First-principles data

## α-Al2O3, Va_Al-Cl_O pair, charge +1, spin 1/2, about C1 symmetry, nucleus: Al with 6 O at 1.80 to 1.98 Å, 1.92 Å from the atom with the most spin
r2SCAN on HSE06 geometries results
remark: the ground state is unsure; the sign means little, as η is near 1
²⁷Al quadrupolar coupling constant: 5.50 MHz

## gas-phase dissociative electron attachment e⁻ + Ti(SMe)4 → Ti(SMe)3⁻ (rearranged) + SMe
PBE0-D3(BJ)//ωB97X-D3(BJ) results
remark: not checked against measurements
thermodynamic threshold (T = 0 K): 1.57 eV

## slab of Si(111) whose top-layer atoms are each capped with one H, etch step (*Si)GeHCl2 + H2O(g) → *SiH + GeHCl2(OH)(g) (H2O breaking the last Ge-Si back bond), 1.15 nm² cell
transition-state theory on HSE06-D3(BJ)//r2SCAN+rVV10 with a ωB97M-V cluster correction results
remark: r2SCAN+rVV10 missed its lab check on barriers
log10(r/s⁻¹) for barrier crossing per vacant site from the gas at 1 Torr and 25 °C: -30.7
log10(r/s⁻¹) for barrier crossing per vacant site from the gas at 1 Torr and 250 °C: -16.6
log10(r/s⁻¹) for barrier crossing per vacant site from the gas at 1 Torr and 600 °C: -9.0
log base 10 of the per-second reaction rate constant of the adsorbed species at 25 °C: -25.1
log base 10 of the per-second reaction rate constant of the adsorbed species at 250 °C: -9.8

## splitting of a free CCl3Br molecule into neutral CCl3 and Br fragments
PBE0-D3(BJ)//ωB97X-D3(BJ) results
remark: not checked against measurements
energy required to break the bond at T = 0 K: 2.13 eV

## a-In-Ga-O (cation ratio In:Ga = 1:2), Ga atom (bonded to 6 O at 1.90 to 2.33 Å), defect-free, quenched sample 2
HSE06 on r2SCAN geometries results
remark: such values missed their lab check; a learned potential made the glass
NQCC C_Q for Ga-71: 31.5 MHz

## hexagonal GaN (P63mc), I1 stacking fault on (0001), under 3% tensile strain along the plane's normal, counting the work against that constant stress
HSE06 on r2SCAN geometries results
remark: not checked against measurements
fault energy per unit area: 28.0 mJ/m²

## gaseous InMe(NH3), name: ammine(methyl)indium
binary-encounter-Bethe (BEB) theory on Hartree-Fock orbitals with an ωB97M-V threshold results
remark: not checked against measurements
σ_ion (total, electron impact, 8 eV): 0.505 Å²
σ_ion (total, electron impact, 10 eV): 1.33 Å²
σ_ion (total, electron impact, 12 eV): 2.13 Å²
σ_ion (total, electron impact, 15 eV): 3.44 Å²
σ_ion (total, electron impact, 20 eV): 5.62 Å²
σ_ion (total, electron impact, 30 eV): 8.51 Å²

## wurtzite GaN with Y on 8.33% of the cation sites, (0001) film at +3% biaxial strain, one quasi-random Ga44Y4N48 cell, lowest unconstrained path found for polarization reversal in 48 formula units
LDA results
remark: not checked against measurements
polarization switching barrier: 86.9 meV per formula unit

## oxygen-deficient tetragonal Hf0.5Zr0.5O2 (P42/nmc), 3.12% of O sites vacant with no charge compensation, clamped to the polar phase's (111) plane at -2% biaxial strain, in its own lowest orientation, one quasi-random Hf16Zr16O62 cell
r2SCAN results
remark: not checked against measurements; the tetragonal cell is distorted, and is tetragonal only on average
shortest lattice parameter of the pseudocubic cell: 5.112 Å
intermediate pseudocubic lattice constant: 5.114 Å
longest pseudocubic lattice constant: 5.276 Å

## amorphous InGaZnO4 quenched at 270 K/ps, Ga atom (bonded to 4 O; 3.30 Å from the defect) at an O vacancy holding two H (charge +2; as one H on metal and a hydroxyl; the missing O was bonded to 1 In, 1 Ga and 2 Zn; nearest metals Ga at 1.8 Å, In at 2.1 Å, Zn at 2.4 Å, Zn at 2.5 Å and In at 3.5 Å)
r2SCAN results
remark: not checked against measurements; a learned potential made the glass; without the cell's charged background, about 0.2 eV higher per unit of positive charge; with the core hole its sign may differ
Ga 1s binding energy shift without final-state effects, relative to the Ga average in the defect-free film: -0.09 eV
initial-state gallium 1s core-electron binding energy minus that of the same atom without the defect: 0.08 eV

## amorphous Si3N4 surface with 4.3 NH2 nm⁻² and 4.3 NH nm⁻², reaction N-H* + MoO2Cl2 → N-MoO2Cl* + HCl at a full inhibitor layer of trichloro(propyl)silane (bound by Si(nPr)Cl3 + H* → SiC3H7Cl2* + HCl; 2.6 per nm²), 1.16 nm² cell, gas at 10 Pa
transition-state theory on optB88-vdW//r2SCAN+rVV10 results
remark: not checked against measurements; from a constrained structure, not a true saddle; its edge-sharing tetrahedra may be unusually reactive; one patch of a glass that a learned potential made; the products lie above the transition state; the slab has a lower form; with estimated vibrations
Arrhenius Ea of the reaction from the adsorbed state at 400 °C: 1.06 eV
log10 of the surface reaction rate constant relative to the adsorbed state, k in s⁻¹, T = 400 °C: 4.5
decadic logarithm of the reaction probability per incident molecule at 400 °C: -8.0

## C2H4 adsorbed on Si-terminated PtSi(011) (axes b < a < c)
rev-vdW-DF2 results
remark: this method missed its lab check
energy of adsorption (negative = exothermic): -1.80 eV
ΔE_form (ref. CH4(g) and H2(g)): 0.55 eV

## amorphous mixed oxide of indium, gallium and zinc in the atomic proportions 3:1:1, Ga atom (bonded to 4 O; 2.69 Å from the defect) at an O vacancy holding two H (charge +2; as one H on metal and a hydroxyl; the missing O was bonded to 2 In and 2 Zn; nearest metals In at 2.0 Å, Zn at 2.2 Å, In at 2.4 Å, Zn at 2.7 Å and Zn at 3.1 Å)
LAK on r2SCAN geometries results
remark: such values missed their lab check; a learned potential made the glass
NQCC C_Q for Ga-71: 18.1 MHz

## 4-atom molybdenum nucleus on the graphene surface, unreacted with the surface
PBEsol results
remark: the same calculation in r2SCAN+rVV10 missed its lab check
energy of the heaped or upright form less the flat-lying form: -0.79 eV

## Σ19 (32-50) twin boundary in WC-type WC
RPBE results
remark: not checked against measurements
σGB (grain boundary energy): 3.372 J/m2

## bare (110) face of RuAl, Cl atom (bonded to Ta) of intact adsorbed TaCl5, coverage 1.00 per nm²
r2SCAN on r2SCAN+rVV10 geometries results
remark: at best metastable, as a reacted form is lower; a charge-transfer final state, so the main line may lie higher
Bader charge of Cl with the core hole (hole charge included): 0.03 e
Bader electrons gained by the adsorbate upon core-hole creation (overestimates the charge transfer): 0.95

## bare Ru(0001), band of the antisymmetric C-H stretch of CH3 bonded to C (2 modes per cell) at the reacting site after the step EtSH → SEt* + H* (EtSH dissociates at a bond to H), 1.0 nm² cell
r2SCAN+rVV10 results
remark: the product may have lower forms
d_avg of the bonds involved in the stretching mode: 1.093 Å
longitudinal Cartesian force constant between the bonded atoms: 29.9 eV/Å²
contribution of the assigned motion to the band: 80 %

## reaction of Ti(OH)3(NHTi(OH)3) with NH2OH in water to yield Ti(OH)3(ONH2) and Ti(OH)3(NH2), undissociated molecules at 1 mol/L in pure water, no explicit solvent
r2SCAN-D4/SMD//B3LYP-D4 results
remark: checked against only a few measurements
Gibbs free energy change for the reaction at 25 °C: -110.5 kJ mol⁻¹

## a free-standing (101) film of 8 cation layers cut from polar orthorhombic (Pca21) HfO2, polar axis c, at +3% biaxial strain, with 1 × (OH⁻ added on the positive face and H⁺ added on the negative face) per 39 Å² cell
one-shot HSE06 on r2SCAN+rVV10 orbitals and geometries results
remark: not checked against measurements; sensitive to the arrangement of H; the k-mesh can miss a band edge
electron affinity from the bulk CBM at the positive polar surface: 2.34 eV
E_vac − E_CBM(bulk) at the negative polar face: 0.58 eV

## cubic MgO (Fm-3m), Co_i, with the pure elements as reservoirs
r2SCAN with HSE06 band edges results
remark: a lower state may be missing; not checked against measurements
formation energy (EF = Eg/2): 7.74 eV
q minimizing the formation energy E_f(q) at EF = Eg/2 above the VBM: 1 e

## gas-phase reaction Te(NH2)2 → Te(NH2) + NH2
PBE0-D3(BJ) results
d_reactant(Te-N), leaving ligand: 2.007 Å
sum of Wiberg-Mayer bond orders to the leaving ligand: 0.92
relaxed force constant of the bond that breaks: 250 N/m
QTAIM charge of the leaving ligand in the reactant: -0.46 e
vertical bond dissociation energy, electronic energy only: 252 kJ mol⁻¹

## rutile TiO2 (P42/mnm), K_i, with the pure elements as reservoirs
HSE06 results
remark: a lower state may be missing; not checked against measurements
formation energy (EF = Eg/2): 2.10 eV
q minimizing the formation energy E_f(q) at EF = Eg/2 above the VBM: 1 e
formation energy at the VBM for charge state +1: 0.40 eV
formation energy at the VBM for charge state 0: 3.54 eV

## iridium in place of an tungsten atom in amorphous W39Si23N38, mean over sites
PBEsol on r2SCAN geometries results
remark: not checked against measurements; a learned potential made the glass; sites were chosen for an easy hop of the host's atom
binding energy to a neighboring W vacancy (positive = attractive): -0.25 eV
Em (hop into adjacent W vacancy): 1.36 eV
activation energy of the vacancy hop relative to that of W itself (difference in barriers minus vacancy binding): 0.05 eV

## amorphous ZrO2/amorphous Al2O3 heterostructure, O atom (bonded to 3 Al at 1.73 to 2.00 Å; 4.0 Å from the defect's centre; 2.6 Å into the amorphous Al2O3 from the interface) at interstitial H (charge -1; 0.3 Å into the amorphous ZrO2 from the interface) in a stack
PBEsol ΔSCF on HSE06 geometries results
remark: atoms' shifts narrowly missed their lab check; one small model of the interface; includes this model's interface dipole
O 1s core-level shift with respect to the mean binding energy in the interior of a-ZrO2 without the defect: 0.21 eV
O 1s initial-state shift with respect to the average binding energy in the interior of the amorphous ZrO2 without the defect: -0.93 eV
final-state contribution to the O 1s core-level shift relative to the mean line inside defect-free amorphous ZrO2: 1.14 eV

## gas-phase silylation Pt(acac)2 + SiH4 → Pt(SiH3)(acac) + Hacac, Hacac: acetylacetone (enol), acac: acetylacetonate
PBE0-D3(BJ)//ωB97X-D3(BJ) results
remark: not checked against measurements; a species has a lower, rearranged form
H(products) − H(reactants) at 298 K: 92.2 kJ mol⁻¹

## short-circuited TiN(111)/Hf0.5Zr0.5O2(001)/TiN(111) capacitor with a polar Pca2_1 film and Ti-terminated electrodes, 8 cation planes thick, ordered alloy, rock-salt TiN strained to fit the film, abrupt single-domain model, polarization counted from cubic fluorite, with 1/2 O added for each outermost cation at its top interface, polarized away from the top interface, at the interface that the polarization points toward
r2SCAN+rVV10 results
remark: not checked against measurements; the film became distorted at an interface; the film reconstructed here
interlayer spacing between the last cation layer of the film and the first electrode layer: 2.63 Å
vertical buckling in the electrode's terminating layer at the interface: 0.20 Å
areal Bader charge density of the nearer half of the electrode: 5.91 e/nm²
mean O Bader charge (outermost O sites of the film): -1.41 e
max. height of film O above the film's terminating cation layer: 1.54 Å

## cubic SiC (F-43m), (111) cleavage
r2SCAN results
remark: this method missed its lab check; may depend on the slab's thickness; leaves out plastic flow and lattice trapping
mode I critical stress intensity factor from the Griffith criterion, minimized over crack-front directions: 1.86 MPa m^0.5
mode I critical stress intensity factor from the Griffith criterion, maximized over crack-front directions: 1.87 MPa m^0.5

## pair of neutral Sc and Kr atoms in vacuum, lowest electronic state found, head-on collision, by centre-of-mass energy
scalar-relativistic ωB97M-V results
remark: not checked against measurements
distance of closest approach at 1 eV: 2.413 Å
distance of closest approach at 3 eV: 2.072 Å
distance of closest approach at 10 eV: 1.727 Å
distance of closest approach at 30 eV: 1.414 Å
distance of closest approach at 100 eV: 1.080 Å
distance of closest approach at 300 eV: 0.809 Å

## Si on Ti's site in a stack of amorphous HfO2 between TiN(001) electrodes with 5.2 more O per nm², 0.9 Å from the electrode's outer plane at interface 1, at a site bonded to 5 N + 1 O, 8.6×10¹³ per cm²
r2SCAN results
remark: one site in one model; the defect moves or rebonds away from this site; includes another atom's leaving its site
shortest bond length of the Si atom, to O: 1.66 Å
Bader charge of the Si atom: 3.22 e

## C2H5* → C2H4* + H* on the Al-terminated Al3Ta(110) surface
rev-vdW-DF2 results
remark: not checked against measurements
reaction energy at infinite separation of the adsorbed species: 0.79 eV

## SiO2 on Si(001) (model 2), O atom (bonded to 2 Si at 1.64 Å with an angle of 158°; 3.9 Å from the defect's centre; 2.5 Å into the amorphous SiO2 from the interface) at a regular Si-Si bond with added H and OH (charge 0; 0.6 Å into the Si from the interface) in a stack
HSE06 ΔSCF results
remark: atoms' shifts narrowly missed their lab check; one small model of the interface
O 1s core-level shift with respect to the mean binding energy in the interior of a-SiO2 without the defect: 0.21 eV

## amorphous WO3 with 4.1 OH per nm² (a model of tungsten's native oxide), reaction [C2H3O2]* + Ru(tmm)(CO)3 → [C2H3O2]Ru(tmm)(CO)2* + CO (Ru(tmm)(CO)3 = tricarbonyl(trimethylenemethane)ruthenium) at a full inhibitor layer of acetic acid (bound by AcOH + OH* → C2H3O2* + H2O; 3.4 per nm²), less one molecule per cell,, 1.46 nm² cell, gas at 10 Pa
transition-state theory on rev-vdW-DF2//r2SCAN+rVV10 results
remark: not checked against measurements; an unconfirmed saddle; one patch of a glass that a learned potential made; with estimated vibrations
log10 of the net rate per site in s⁻¹ at 150 °C, ignoring competing reactions: -17.4
log10 of the net rate per site in s⁻¹ at 250 °C, ignoring competing reactions: -14.2
log10 of the net rate per site in s⁻¹ at 350 °C, ignoring competing reactions: -12.0